crystal; case; functional; remark; Hirshfeld-partitioned spin magnetization on Na [μ_B]; total spin moment of the cell [μ_B]
single Na atom on freestanding 1T-HfS₂ monolayer with one S vacancy in the top S layer; at the transition state for passing through; r2SCAN+rVV10; the spin state depends on the k-mesh; 0.01; 1
one Na adatom on free-standing monolayer 1H-MoS₂ with a 21.8° pentagon-heptagon tilt boundary containing S-S bonds; at the transition state for passing through; r2SCAN+rVV10; the spin state depends on the k-mesh; 0.01; 3